gas-phase silylation Ni(CH2CHCH2)Cp + Si2H6 → Ni(SiH3)Cp + SiH3CH2CHCH2; ωB97M-V//ωB97X-D3(BJ) (remark: not checked against measurements); Gibbs energy of reaction at 300 °C and 1 bar 26.4 kJ/mol; Gibbs energy of reaction at 400 °C and 1 bar 21.4 kJ/mol